At the HSE06 on r²SCAN geometries level, an extra Ni atom in FSG dielectric (SiOF) (7% F) (charge -1, Fermi level at mid-gap, mean over cells' lowest sites) (remark: not checked against measurements; the glass is a bond-switching model) shows a solution energy relative to a free Ni atom of 1.08 eV.
At the RPBE on r²SCAN geometries level, Sb<sub>Al</sub> in Al<sub>3</sub>Sc [Pm-3m] (remark: not checked against measurements) shows a Sb impurity formation energy, referenced to bulk Sb and bulk Al of 0.88 eV.
According to r²SCAN+rVV10 on rescaled r²SCAN geometries, the V_Ni–I complex in Ni<sub>3</sub>Al [Pm-3m] (I next to 11 Ni and 1 Al, one Al atom moved from its own site to a site of Ni, including the vacancy's formation, I taken from I2 gas, removed Ni referred to the pure element) (remark: not checked against measurements; run without spin, though r2SCAN would give the crystal moments) has a solution energy E<sub>sol</sub> excluding zero-point energy of 2.81 eV and a ZPE-corrected solution energy (ZPE from r2SCAN) of 2.84 eV.
According to RPBE on r²SCAN geometries, Nb<sub>Zr</sub> in ZrSi<sub>2</sub> [Cmcm] (remark: not checked against measurements) has a Nb impurity formation energy, referenced to bulk Nb and bulk Zr of 0.93 eV.
According to PBEsol on r²SCAN geometries, Pd<sub>Ru</sub> in Ru<sub>2</sub>Al<sub>3</sub> [I4/mmm] (rich limits set by the pure elements or spontaneous vacancies, ignoring other compounds) (remark: not checked against measurements) has a dissolution energy of Pd from bulk Pd (Ru-rich) of -0.50 eV and a dissolution energy of Pd from bulk Pd (Al-rich) of -2.18 eV.
According to optB86b-vdW on r²SCAN geometries, Rh<sub>Ta</sub> in TaN [P-6m2] (rich limits set by the pure elements or spontaneous vacancies, ignoring other compounds) (remark: not checked against measurements) has a dissolution energy of Rh from bulk Rh (Ta-rich) of 3.62 eV and a dissolution energy of Rh from bulk Rh (N-rich) of 0.95 eV.
According to PBEsol on rescaled r²SCAN geometries, the V_Si–He complex in TiSi<sub>2</sub> [Cmcm] (the lowest of the inequivalent Si sites, He next to 6 Ti and 6 Si, including the vacancy's formation, He taken from He gas, removed Si referred to the pure element) (remark: not checked against measurements) has a solution energy E<sub>sol</sub> excluding zero-point energy of 2.75 eV and a ZPE-corrected solution energy (ZPE from r2SCAN) of 2.83 eV.
At the PBE0-D3(BJ) on r²SCAN+rVV10 geometries level, one He atom in amorphous phase of GeSe<sub>2</sub> (at one cell's lowest site, centred 3.69 Å from the nearest atom of the undisturbed glass, closest contact He to Se 3.70 Å) (remark: not checked against measurements; a learned potential made the glass) shows a solution energy (relative to the free gas, negative if bound) of -0.03 eV.